Formula & Case & Functional & Remark & ¹⁷O quadrupolar coupling constant C_Q [MHz] & Asymmetry parameter of the nuclear quadrupole interaction \\
\hline
amorphous InGaZnO4 of low density (5.24 g/cm³) & O atom (bonded to 1 Ga and 3 Zn; 3.66 Å from the defect) at interstitial H (charge -1; as H on metal; nearest metals Zn at 1.6 Å, Zn at 1.7 Å, Ga at 3.0 Å, In at 3.1 Å and Zn at 3.1 Å) & r²SCAN & such values missed their lab check; a learned potential made the glass; usually not the lowest form at this charge; includes a lasting rearrangement of the glass & -1.86 & 0.27 \\